First-principles data

| crystal | symmetry | theory | result | measured |
|---|---|---|---|---|
| Na<sub>2</sub>Zn<sub>3</sub>(SeO<sub>3</sub>)<sub>4</sub> | C2/c, #15 | r2SCAN+rVV10 | atomization energy per atom 3.84 eV/atom | - |
| stolzite (PWO) | - | r2SCAN0 | enthalpy of formation -2.00 eV/atom | formation enthalpy -1122 kJ/mol (298 K) |